Calculated properties

Calculations on PbMnPAs (P3m1) with GGA-PBE yield a DOS within ~0.2 eV of E_F of 0.566 states/eV per atom and an average electron speed at the Fermi level of 4.417 10⁵ m/s.